DFT results

## zinc-blende GaAs in F-43m, O on As's site next to Si on As's site, charge -1, spin 1/2, about C1 symmetry, nucleus: Ga with 4 As at 2.45 to 2.46 Å, 4.05 Å from the atom with the most spin, the higher in isotropic coupling's size of 2 such
DD-PBE0 on HSE06 geometries results
remark: this charge is never the stable one; the isotropic part lacks core polarization
A_iso(⁶⁹Ga): 144 MHz
Ga-69 dipolar hyperfine constant A_dip (A∥ = A_iso + 2A_dip): 5.46 MHz

## beta-gallium(III) oxide in C2/m, No. 12, defect pair of a calcium atom occupying a gallium lattice site and the hydrogen interstitial, charge +1, spin 1/2, on the Ga site with 6 O at a mean 2.00 Å, about C1 symmetry, nucleus: Ga with 6 O at 1.94 to 2.07 Å, 4.39 Å from the atom with the most spin
DD-PBE0 on HSE06 geometries results
remark: the isotropic part lacks core polarization
A_iso(⁶⁹Ga): -9.01 MHz
Ga-69 dipolar hyperfine constant A_dip (A∥ = A_iso + 2A_dip): 0.76 MHz

## wurtzite GaN in P63mc, Mn on Ga's site next to a vacancy of Ga, charge +1, spin 2, about C1 symmetry, nucleus: Ga with 4 N at 1.93 to 1.96 Å, 6.11 Å from the atom with the most spin
HSE06 hybrid DFT results
remark: a state with opposed spins is lower; the ground state is unsure; the isotropic part lacks core polarization
A_iso(⁶⁹Ga): -24.7 MHz
Ga-69 dipolar hyperfine constant A_dip (A∥ = A_iso + 2A_dip): 0.26 MHz

## zinc-blende GaP in F-43m, Zn on Ga's site next to interstitial H, charge -1, spin 1/2, about Cs symmetry, nucleus: Ga with 4 P at 2.34 to 2.37 Å and 1 H at 2.54 Å, 3.85 Å from the atom with the most spin, mean of 2 alike
DD-PBE0 on HSE06 geometries results
remark: this charge is never the stable one; the isotropic part lacks core polarization
A_iso(⁶⁹Ga): 193 MHz
Ga-69 dipolar hyperfine constant A_dip (A∥ = A_iso + 2A_dip): 3.58 MHz